DFT results

tetragonal InBi (space group P4/mmm) / PBEsol / G-modulus 11 GPa / tensile modulus 30 GPa
sphene (CaTiSiO5) (space group C2/c) / r²SCAN+rVV10 / G-modulus 73 GPa / tensile modulus 187 GPa
monoclinic Y2AlTe2Cl5 (space group C2/m) / r2SCAN / G-modulus 5 GPa / tensile modulus 12 GPa
tetragonal TiGe2O6 (space group P42/mnm) / r²SCAN+U / G-modulus 138 GPa / tensile modulus 348 GPa
monoclinic Ag6Al7O12 (space group C2/m) / r2SCAN / G-modulus 46.3 GPa / tensile modulus 126 GPa
orthorhombic Fe6GeTe6S2 (space group C222) / r2SCAN / G-modulus 13 GPa / tensile modulus 32 GPa
orthorhombic CsCuAuVTe4 (space group Pna21) / r²SCAN+rVV10 / G-modulus 12 GPa / tensile modulus 31 GPa
tetragonal CeHf3Zr4O16 (space group I-4m2) / r2SCAN / G-modulus 65 GPa / tensile modulus 176 GPa